Task: estimate the DD-PBE0 on HSE06 geometries result for the N–F complex (N_O–F_O) in hafnium(IV) silicate (I4_1/amd, No. 141) (charge +1, spin 1/2, about Cs symmetry, nucleus: O with 1 Si at 1.63 Å and 2 Hf at 2.11 to 2.29 Å, 2.76 Å from the atom with the most spin, mean of 2 alike) (remark: the sign means little, as η is near 1).
Answer: quadrupole coupling eQVzz/h of ¹⁷O -2.79 MHz

Q: What does r2SCAN on HSE06 geometries give for the O–Zr complex (O_i–Zr_Hf) in monoclinic hafnium(IV) oxide (P2_1/c, No. 14) (charge -1, spin 1/2, about C1 symmetry, nucleus: O with 1 O at 2.03 Å and 3 Hf at 2.08 to 2.20 Å, 2.03 Å from the atom with the most spin) (remark: this charge is never the stable one)?
A: The quadrupole coupling eQVzz/h of ¹⁷O is -4.06 MHz and the net spin on the atom (in its Voronoi cell) is 0.381 electrons.

Task: estimate the r2SCAN on HSE06 geometries result for a Nb-on-Al substitution (Nb_Al) in alpha-aluminum(III) oxide (R-3c, No. 167) (charge -1, spin 3/2, about C3 symmetry, nucleus: O with 4 Al at 1.85 to 2.00 Å, 3.23 Å from the atom with the most spin, mean of 3 alike).
Answer: quadrupole coupling eQVzz/h of ¹⁷O 2.16 MHz and net spin on the atom (in its Voronoi cell) 0.013 electrons

Task: estimate the r2SCAN on HSE06 geometries result for a Re-on-Ti substitution (Re_Ti) in tetragonal strontium titanium trioxide (charge +1, spin 1, about C1 symmetry, nucleus: O with 1 Re at 1.94 Å, 1 Ti at 2.02 Å and 2 Sr at 2.69 to 2.79 Å, 1.94 Å from the atom with the most spin) (remark: some of the distortion may be the host's own).
Answer: quadrupole coupling eQVzz/h of ¹⁷O -2.15 MHz and net spin on the atom (in its Voronoi cell) 0.061 electrons

Q: What does r2SCAN on HSE06 geometries give for C on O's site next to C on O's site in HfZrO4 (Pc) (polar orthorhombic phase, Hf and Zr in alternate (001) planes, charge +1, spin 1/2, on the O site with 2 Hf and 2 Zr at a mean 2.19 Å and the O site with 2 Hf and 2 Zr at a mean 2.19 Å, about C1 symmetry, nucleus: O with 2 Hf at 2.05 to 2.12 Å and 1 Zr at 2.06 Å, 2.71 Å from the atom with the most spin) (remark: this charge is never the stable one)?
A: The quadrupole coupling eQVzz/h of ¹⁷O is 1.23 MHz and the net spin on the atom (in its Voronoi cell) is 0.029 electrons.

Task: estimate the r2SCAN on HSE06 geometries result for the vacancy–Ti complex (V_Mg–Ti_Mg) in magnesium monoxide (charge +1, spin 1/2, about Cs symmetry, nucleus: O with 5 Mg at 2.01 to 2.07 Å, 3.06 Å from the atom with the most spin, mean of 2 alike) (remark: HSE06, which gave the structure, may spread the hole too far).
Answer: quadrupole coupling eQVzz/h of ¹⁷O 0.95 MHz and net spin on the atom (in its Voronoi cell) 0.058 electrons

Q: What does PBEsol on HSE06 geometries give for the H–P complex (H_i–P_Si) in zircon-type ZrSiO4 (charge -1, spin 1/2, about C1 symmetry, nucleus: O with 1 Si at 1.61 Å and 2 Zr at 2.20 to 2.22 Å, 2.22 Å from the atom with the most spin) (remark: this charge is never the stable one; the sign means little, as η is near 1)?
A: The quadrupole coupling eQVzz/h of ¹⁷O is 2.42 MHz.

Q: What does r2SCAN on HSE06 geometries give for Cu on Zn's site next to N on O's site in wurtzite ZnO (P63mc) (charge +3, spin 1/2, about Cs symmetry, nucleus: O with 4 Zn at 1.89 to 1.99 Å, 4.05 Å from the atom with the most spin) (remark: may be spin-contaminated)?
A: The quadrupole coupling eQVzz/h of ¹⁷O is -1.10 MHz and the net spin on the atom (in its Voronoi cell) is 0.002 electrons.

Task: estimate the r2SCAN on HSE06 geometries result for the Li–Fe complex (Li_Ga–Fe_Ga) in beta-gallium sesquioxide (C2/m, No. 12) (charge -2, spin 5/2, on the Ga site with 6 O at a mean 2.00 Å and the Ga site with 6 O at a mean 2.00 Å, about C1 symmetry, nucleus: O with 3 Ga at 1.85 to 2.11 Å and 1 Fe at 2.08 Å, 2.08 Å from the atom with the most spin).
Answer: quadrupole coupling eQVzz/h of ¹⁷O -2.89 MHz and net spin on the atom (in its Voronoi cell) 0.088 electrons

Task: estimate the r2SCAN on HSE06 geometries result for the Ti–La complex (Ti_Zr–La_Zr) in monoclinic zirconium(IV) oxide (charge -2, spin 1/2, about C1 symmetry, nucleus: O with 3 Zr at 2.14 to 2.25 Å and 1 Ti at 2.17 Å, 2.17 Å from the atom with the most spin).
Answer: quadrupole coupling eQVzz/h of ¹⁷O -0.45 MHz and net spin on the atom (in its Voronoi cell) 0.021 electrons

Task: estimate the r2SCAN on HSE06 geometries result for Al on Ti's site next to Y on Ti's site in anatase TiO2 (I41/amd) (charge -1, spin 1/2, about Cs symmetry, nucleus: O with 3 Ti at 1.92 to 2.00 Å, 2.69 Å from the atom with the most spin, mean of 2 alike) (remark: this charge is never the stable one; the sign means little, as η is near 1).
Answer: quadrupole coupling eQVzz/h of ¹⁷O -0.98 MHz